## ordered Cs0.5Rb0.5TlCl3 (F-43m, cubic)
MS2 results
remark: doubtful: it includes the strain energy of another functional's geometry
ΔE_mix vs. Fm-3m CsTlCl3 and Fm-3m RbTlCl3: 0.158 meV/atom